amorphous HfAl2O5, reaction Hf-O + NH3 → Hf-NH2 + H-O of one molecule with one Hf-O bond, at one 2 Å bond picked as typical, with the attacked Hf bonded to 7 O, and the leaving O to 1 Al and 2 Hf at angles of 103° and 121° to the bond
functional: PBE0-D3(BJ) on r²SCAN+rVV10 geometries
remark: barely checked against measurements; a learned potential made the glass; other bonds change too; probably about 0.2 eV too low, to judge by coupled cluster on molecules; the search is unsure in glasses with a metal; the attacked bond doesn't fully break
ΔE‡ (relative to the separated gas molecule and glass): 2.28 eV
activation energy relative to the molecule's lowest-energy state next to the bond: 1.67 eV

β-Si₃N₄(0001) surface with 6.0 NH₂ groups and 6.0 NH groups per nm², etch step (*N)2(*NH)Ge(NH2) + HCl(g) → (*N)2(*NH)GeCl + NH3(g) (HCl replacing NH2; Ge in place of the reacting Si atom), simulation box with 1.50 nm² in-plane area
functional: rev-vdW-DF2//r²SCAN+rVV10
remark: r2SCAN+rVV10 missed its lab check on barriers; a higher saddle may lie on the way; the saddle covers only a later part of the step
barrier height relative to the separated reactants: 0.17 eV

dimerized Si(100)-(2×1) with one terminal Si-Cl bond per dimer atom, etch step Cl(g) → Cl (on the site's own Si), with the surface's Ge-Si parted (the first reaction of Cl• near the Si-Si back bond of (*Ge)(*Si)SiCl2; once the site has reacted with 1 Cl2; Ge in place of one of the site's Si neighbours), simulation box with 1.18 nm² in-plane area
functional: RPBE//r²SCAN+rVV10
remark: r2SCAN+rVV10 missed its lab check on barriers; another bond may react more easily; includes the strain of a crowded layer; semilocal DFT tends to lower or remove radicals' barriers; without the halogen atom's spin-orbit coupling
barrier height relative to the separated reactants: 0.09 eV

(001) SnF₄, ligand transfer F* + Ga(CH3)3 → CH3* + GaF(CH3)2, which hands CH3 to a top Sn atom (originally bonded to 6 F), periodic surface cell, 1.65 nm² in area
functional: rev-vdW-DF2//r²SCAN+rVV10
remark: r2SCAN+rVV10 missed its lab check on barriers
TS energy relative to separated reactants: 0.08 eV
reverse activation energy from the adsorbed products: 2.35 eV